crystal & space group & system & functional & result \\
\hline
NaCl-type yttrium antimonide & - & in the USb lattice & HSE06 hybrid DFT & density of states N(E) averaged over approximately EF ± 0.2 eV 0.079 states/eV per atom \\
MgPtAu6 & I4/mmm & - & r2SCAN+rVV10 & density of states N(E) averaged over approximately EF ± 0.2 eV 0.294 states/eV per atom \\
Zr4AsSe5 & C2/m & - & v2-sregTM & density of states N(E) averaged over approximately EF ± 0.2 eV 0.410 states/eV per atom \\
Ce2N2Cl5 & Cmmm & - & r2SCAN meta-GGA & density of states N(E) averaged over approximately EF ± 0.2 eV 1.180 states/eV per atom \\
Sc4SbTeSeS & P2/m & - & optB88-vdW & density of states N(E) averaged over approximately EF ± 0.2 eV 0.532 states/eV per atom \\
Zn2AuCdY4 & No. 25 & - & r2SCAN+rVV10 & density of states N(E) averaged over approximately EF ± 0.2 eV 0.719 states/eV per atom \\
PdRhAs & No. 129 & - & r2SCAN meta-GGA & density of states N(E) averaged over approximately EF ± 0.2 eV 0.144 states/eV per atom; arithmetic mean of the Voigt and Reuss shear moduli 40.16 GPa; Young's modulus (Voigt–Reuss–Hill average) 111.5 GPa; C11 222.7 GPa; C12 132.1 GPa; C13 123.7 GPa \\
InNi3Sn3 & Cm & - & HISS & density of states N(E) averaged over approximately EF ± 0.2 eV 0.332 states/eV per atom \\